Calculated properties

intermetallic HfTi2Ga2 [P4/mbm, No. 127] / DFT (r2SCAN) / Vzz(Hf): 1.16 ×10²¹ V/m² / asymmetry parameter η of the Hf EFG tensor: 0.00 / absolute value of eQV_zz/h at the hafnium nucleus: 94.9 MHz / highest Hf NQR frequency: 20.3 MHz / Vzz(Ti): -2.70 ×10²¹ V/m² / asymmetry parameter η of the Ti EFG tensor: 0.42